{"formula": "Au", "sg": "Fm-3m", "case": "free-standing 1.33 nm diameter [110] nanowire, 23 atoms per repeat, 300 K, current along the wire", "xc": "RPBE on rescaled r2SCAN geometries", "remark": "not checked against measurements", "conductance in the ballistic limit (Fermi energy shifted by -0.2 eV) [G₀]": 16.8, "conductance in the ballistic limit (Fermi energy shifted by -0.1 eV) [G₀]": 17.0, "conductance in the ballistic limit (Fermi energy shifted by +0.1 eV) [G₀]": 16.4, "conductance in the ballistic limit (Fermi energy shifted by +0.2 eV) [G₀]": 16.6}
{"formula": "CuAl₂ (copper dialuminide)", "sg": "I4/mcm, tetragonal", "case": "isolated [110] wire in vacuum, 1.35 nm in diameter,, periodic Al₅₆Cu₂₈ cell of 84 atoms, current parallel to the wire, at 300 K", "xc": "RPBE on rescaled r2SCAN geometries", "remark": "not checked against measurements; the k-mesh may miscount a channel", "conductance in the ballistic limit (Fermi energy shifted by -0.2 eV) [G₀]": 7.57, "conductance in the ballistic limit (Fermi energy shifted by -0.1 eV) [G₀]": 7.54, "conductance in the ballistic limit (Fermi energy shifted by +0.1 eV) [G₀]": 9.01, "conductance in the ballistic limit (Fermi energy shifted by +0.2 eV) [G₀]": 7.63}